First-principles data

PBE0-D3(BJ)/SMD//B3LYP-D4 run on the aqueous cleavage of the Si-C bond of Si(OSiH3)3-CH3 (a cluster model of a low-k organosilicate) by OH⁻, 3 further explicit waters, etchant at 1 mol/L, associative path (remark: this method missed its lab check; the change with temperature is unreliable; B3LYP-D4 and ωB97M-V disagree, so the saddle may be misplaced) finished: decadic logarithm of the Eyring–Polanyi rate per bond in s⁻¹ at 80 °C with etchant at 1 mol dm⁻³ = -9.8
PBE0-D3(BJ)/SMD//B3LYP-D4 run on aqueous cleavage of the Si-N bond of SiH(NH2)2-NHSiH3 (a cluster model of hydrogen-rich nitride or polysilazane) by F⁻, 3 additional explicit water molecules, 1 M etchant, associative mechanism (remark: this method missed its lab check; the change with temperature is unreliable; ωB97M-V's Si-N barriers are far below those from measured etch rates) finished: decadic logarithm of the Eyring–Polanyi rate per bond in s⁻¹ at 80 °C with etchant at 1 mol dm⁻³ = 0.7